{"compound": "bare GaN(101̄0)", "system": "band of the antisymmetric deformation of CH3 bonded to N (mixed with the umbrella of CH3 bonded to N; the lower in wavenumber of 2 such; 2 modes per cell) at the reacting site after the step SiMe3(NMe2) → SiMe3* + NMe2*, 1.0 nm² cell", "method": "r2SCAN+rVV10", "remark": "the product may have lower forms", "harmonic freq. (intensity-weighted avg.) [cm-1]": 1431, "ν̃_harm with H replaced by ²H [cm-1]": 1038}
{"compound": "Ti5Si3", "space_group": "P63/mcm", "system": "Y on Si's site", "method": "r2SCAN", "remark": "not checked against measurements", "heat of solution of yttrium (references: bulk Y and bulk Si) [eV]": 5.53}
{"compound": "substitutional antimony on an tantalum site in a-Ru₃₇Ta₃₇N₂₆", "system": "mean over sites", "method": "r2SCAN", "remark": "a learned potential made the glass", "Bader effective charge of Sb, positive for electron loss [e]": 0.08, "Bader atomic volume of Sb [Å³]": 21.4, "μ(Sb) [μB]": 0, "d_min(Sb–X), X = any neighbouring atom [Å]": 2.51}
{"compound": "Zn₂SnO₄ (P₄₁₂₂) doped to 1.5×10²¹ cm⁻³ with Hf on the Zn sublattice (6.25% of sites)", "system": "periodic array of neutral dopants, site beside 6 O, at the undoped r2SCAN lattice, site symmetry 2, no spin-orbit coupling", "method": "TASK on r2SCAN geometries", "remark": "not checked against measurements; another form is close in energy, and other methods may prefer it", "band velocity at the Fermi surface normalized to the undoped band's (corrected for the dopant array's band folding)": 0.94, "unfolded spectral weight at the Fermi level [%]": 95, "relative Hf weight in the band's Fermi-surface states [%]": 1.9, "band weight on replaced host atom (undoped, at FS) [%]": 0.7}
{"compound": "diamond cubic Si", "space_group": "Fd-3m", "system": "Br on Si's site, charge +2, 1 unpaired electron, no free-carrier scattering, 1e20 defects/cm³", "method": "HSE06 (partly with r2SCAN force constants) + T-matrix and Boltzmann transport", "remark": "the same calculation in r2SCAN missed its lab check on dopants that give free carriers; leaves out scattering by the defect's spin or reorientation; from a small supercell, whose images affect the defect strongly; rough, as an atom is too loosely held to be harmonic", "average inverse relaxation time for phonon-defect scattering at 1 THz (mass term only) [ns⁻¹]": 0.097, "average inverse relaxation time for phonon-defect scattering at 1.5 THz (mass term only) [ns⁻¹]": 0.60, "average inverse relaxation time for phonon-defect scattering at 2 THz (mass term only) [ns⁻¹]": 2.6, "average inverse relaxation time for phonon-defect scattering at 3 THz (mass term only) [ns⁻¹]": 61, "average inverse relaxation time for phonon-defect scattering at 4 THz (mass term only) [ns⁻¹]": 88, "average inverse relaxation time for phonon-defect scattering at 6 THz (mass term only) [ns⁻¹]": 43}
{"compound": "reaction Al(dmap)Cl* → AlCl* + dmap* on Al-terminated NiAl(100)", "system": "dmap: 1-dimethylamino-2-propoxide", "method": "r2SCAN+rVV10//rev-vdW-DF2", "remark": "this method puts whole depositions too far uphill", "reaction energy E_rxn, non-interacting separate adsorbates [eV]": -0.15}
{"compound": "OH-terminated m-ZrO₂(001) (7.5 bridging OH nm⁻²)", "system": "surface Zr atom (bonded to 6 O, and to O of the adsorbate; 1.1 Å below the adsorbate-free surface's top heavy atom) beside the adsorbed product of the step O-Hf(C5H5)(NMe2)2* + H2O → O-Hf(C5H5)(NMe2)(OH)* + HNMe2 (earlier: HfCp(NMe2)3 binds at O-H and loses NMe2 as HNMe2), coverage 0.93 per nm²", "method": "PBEsol ΔSCF on r2SCAN+rVV10 geometries", "remark": "its lab check passed, but had no case like this; the product may have lower forms; less sure, as electrons probably drifted into a level that the hole pulls down; less sure for a transition metal in a compound", "ΔEB(Zr 3d5/2) relative to the substrate line [eV]": -0.20}
{"compound": "rutile tin(IV) oxide", "space_group": "P4₂/mnm", "system": "vacancy on the oxygen sublattice complexed with a zinc dopant on a tin site, in its lowest form at each charge", "method": "HSE06", "remark": "the supercell may bias an open shell's anisotropy; not checked against measurements", "lowest principal elastic dipole moment at charge +1 and EF = Ev (positive sign: defect expands the lattice) [eV]": -9.7, "intermediate principal value of the force dipole tensor (elastic dipole, positive for dilation of the crystal) in the +1 charge state, EF at the valence band top [eV]": 2.6, "highest elastic dipole principal value for the defect with charge +1, Fermi level at the top of the valence band (expansion positive) [eV]": 15.4}
{"compound": "θ-Al2O3", "space_group": "C2/m", "system": "Mg on Al's site next to Si on Al's site, charge +1, spin 1/2, on the Al site with 4 O at a mean 1.77 Å and the Al site with 6 O at a mean 1.93 Å, about C1 symmetry, nucleus: Al with 6 O at 1.87 to 1.96 Å, 1.96 Å from the atom with the most spin", "method": "PBEsol on HSE06 geometries", "remark": "HSE06, which gave the structure, may spread the hole too far", "aluminum-27 nuclear quadrupole coupling eQV_zz/h [MHz]": 2.92, "spin-up minus spin-down electron count in the atom's Voronoi cell [electrons]": -0.004}
{"compound": "Ge4Se3S", "space_group": "P-1", "system": "interstitial Si, an ordered alloy, in the growth that favours it most, with chemical potentials relative to the elements of -1.06 eV for Si", "method": "r2SCAN+rVV10 with HSE06 band edges", "remark": "a lower state may be missing; not converged with the cell's size; not checked against measurements", "defect formation energy at the valence band maximum (q = +3) [eV]": 2.12}
{"compound": "5-coordinated surface site of ScF₃ (100)", "system": "reaction Sc* + 3 F* + 2 NH3(g) → Sc vacancy + ScF(NH2)2(g) + 2 HF(g) at a top Sc atom (originally bonded to 5 F), 1.62 nm² cell", "method": "rev-vdW-DF2//r2SCAN+rVV10", "remark": "r2SCAN+rVV10 missed its lab check on which materials etch; includes a rearrangement of the surface; the vacancy's form may be peculiar to r2SCAN+rVV10", "overall reaction energy per removed atom [eV]": 7.65}
{"compound": "reaction Cu(P(CH3)3)(acac)(g) + 7 AlH(CH3)2(g) → CuAl2(s) + Al(acac)(CH3)2(g) + 4 Al(CH3)3(g) + P(CH3)3(g) + 7/2 H2(g)", "system": "acac: acetylacetonate", "method": "optB88-vdW//rev-vdW-DF2", "remark": "this method missed its lab check, putting depositions too far uphill", "ZPE-uncorrected reaction energy (electronic energies only) [eV]": -5.67, "thermodynamic driving force as ΔG of reaction at 200 °C, each gas at 1 bar [eV]": -5.59, "thermodynamic driving force as ΔG of reaction at 300 °C, each gas at 1 bar [eV]": -5.60, "thermodynamic driving force as ΔG of reaction at 400 °C, each gas at 1 bar [eV]": -5.61}
{"compound": "cobalt metal", "space_group": "P6₃/mmc", "system": "unsupported (101̄0) film with a thickness of 2.98 nm, made, 28 atomic layers, both faces Co-terminated and cut 0.71 Å above the next layer, 300 K, current along [1-210]", "method": "RPBE on rescaled PBEsol geometries", "remark": "not checked against measurements; a lower magnetic state may have been missed", "ballistic conductance per unit width G/W [G₀/nm]": 41.7, "ballistic electrical conductance divided by cross-section area [×10¹⁵ S/m²]": 1.06, "Sharvin conductance per unit area relative to the bulk value": 0.994, "bulk-normalized conductivity (CRTA, same τ as bulk)": 0.979, "ratio of majority-spin to total ballistic conductance [%]": 47}
{"compound": "bare TiO₂ anatase (101) surface", "system": "F atom (in F3Si; bonded to Si, and to Ti of the surface) of reacted SiF4 (split into F3Si (on O and Ti) and F (on Ti)), coverage 0.86 per nm²", "method": "HSE06 ΔSCF on r2SCAN+rVV10 geometries", "remark": "not checked against measurements; other products may be lower", "F 1s core-level shift (CLS) from the line of F bound to Si in gas-phase SiF₄ [eV]": -1.78}
{"compound": "tantalum(IV) carbide", "space_group": "Fm3̄m", "system": "isolated [100] nanowire with a diameter of 0.44 nm, made, 6 atoms per repeat, as Ta3C3", "method": "RPBE on rescaled r2SCAN geometries", "density of states at the Fermi level [states/(eV atom)]": 0.458}
{"compound": "aqueous cleavage of the Si-N bond of SiCl(OH)2-NHSiH3 (a cluster model of nitride with leftover Cl) by H2PO4⁻", "system": "3 further explicit waters, etchant at 1 mol/L, associative path", "method": "LC-ωPBE-D3(BJ)/SMD//B3LYP-D4", "remark": "this method missed its lab check; ωB97M-V's Si-N barriers are far below those from measured etch rates", "Gibbs energy of activation at 25 °C taken as the largest increase from the reactants or any preceding minimum [kJ/mol]": 24.0, "log10 k (Eyring, per bond, k in s⁻¹, 25 °C, 1 M etchant)": 8.6}
{"compound": "a shorted capacitor of polar (Pca21) HfO2 (001) between W(110) electrodes", "system": "8 cation planes thick, bcc W strained to fit the film, abrupt single-domain model, polarization counted from cubic fluorite, with 1 O added for each outermost cation at its top interface, polarized toward the top interface, planes counted from the interface that the polarization points away from", "method": "r2SCAN+rVV10", "remark": "not checked against measurements", "out-of-plane polar shift between the cation and anion sublattices at cation layer 8 [Å]": 0.27}
{"compound": "a-InGaZnO (In:Ga:Zn = 1:4:1)", "system": "O atom (bonded to 3 Ga at 1.84 to 2.04 Å), defect-free, quenched sample 3", "method": "HSE06 on r2SCAN geometries", "remark": "such values missed their lab check; a learned potential made the glass", "¹⁷O quadrupole coupling C_Q (eQV_zz/h) [MHz]": 4.66}
{"compound": "(Mg, Ge)-codoped w-GaN with Mg on 25% and Ge on 25% of cation sites", "system": "stress-free, one quasi-random Ga24Mg12Ge12N48 cell, uniform polarization reversal through the layered hexagonal structure", "method": "r2SCAN", "remark": "not checked against measurements", "ferroelectric switching barrier [meV per formula unit]": 386.6, "energy of the switched state referenced to the as-built state, dopants staying on the same sites [meV per formula unit]": 15.9, "half of the polarisation reversal 2P_s along the c-axis [μC/cm²]": 129.6}
{"compound": "indium gallium oxide (amorphous, 2 In per 1 Ga)", "system": "Ga atom (neighbours O at 1.86, 1.88, 2.00 and 2.01 Å; H at 1.90 Å; nearest metal In at 3.17 Å; 1.9 Å from the defect) at an O vacancy holding one H (charge +1; as H on metal; the missing O was bonded to 2 In and 1 Ga; nearest metals Ga at 2.0 Å, In at 2.1 Å, In at 2.2 Å, In at 3.4 Å and In at 3.6 Å)", "method": "LAK on r2SCAN geometries", "remark": "such values missed their lab check; a learned potential made the glass; includes a lasting rearrangement of the glass; the sign means little, as η is near 1", "C_Q(⁷¹Ga) [MHz]": 10.9, "asymmetry parameter η of the electric field gradient tensor": 0.98}
{"compound": "amorphous In-Ga-Zn oxide (In:Ga:Zn = 2:1:3)", "system": "Zn atom (bonded to 4 O; 3.89 Å from the defect) at an O vacancy (charge +2; the missing O was bonded to 2 Ga and 2 Zn; nearest metals Ga at 2.1 Å, Zn at 2.2 Å, Zn at 2.4 Å, Ga at 2.4 Å and Zn at 3.2 Å)", "method": "HSE06 on r2SCAN geometries", "remark": "such values missed their lab check; a learned potential made the glass", "⁶⁷Zn quadrupole coupling C_Q (eQV_zz/h) [MHz]": 21.1}
{"compound": "interstitially incorporated Pt in amorphous InGaZnO₄", "system": "charge +2, mean over cells' lowest sites", "method": "r2SCAN", "remark": "a learned potential made the glass", "Bader effective charge of Pt, positive for electron loss [e]": 0.81, "net spin moment [μB]": 0.0}
{"compound": "diamond-cubic germanium", "space_group": "Fd3̄m", "system": "platinum on a lattice site, at the measured lattice, charge +1, spin 1/2, about C3v symmetry, nucleus: Pt with 4 Ge at 2.41 Å, part of the defect and with the most spin", "method": "PBEsol on HSE06 geometries", "remark": "transition-metal guests' couplings missed their lab check; sensitive to the k-mesh; much of the isotropic part may be the PAW potential's error; rough, as it's sensitive to the k-mesh; the orbital term is left out, and may be large", "isotropic ¹⁹⁵Pt hyperfine coupling constant A_iso [MHz]": -59.1}
{"compound": "(110) MgF₂", "system": "ligand transfer F* + SOCl2 → Cl* + SOFCl, which hands Cl to a top Mg atom (originally bonded to 5 F), 1.58 nm² cell", "method": "r2SCAN+rVV10", "Cl-Mg separation at the saddle point (bond formed in the reaction) [Å]": 2.62, "S-F separation at the saddle point (bond formed in the reaction) [Å]": 2.04, "sulfur-chlorine distance in the transition-state geometry, for the bond that breaks [Å]": 2.93, "lower bound for the TS imaginary mode (magnitude) [cm-1]": 71}